At the WC level, Al₄P₃Sb [Amm2, #38] shows a volume per atom of 22.4 Å3/atom.
According to DFT-PBE, Ba₄PbSn₅O₁₅ [P4/mmm, #123] (under biaxial strain of +1% in the (001) plane) has a volume per atom of 14.8 Å3/atom.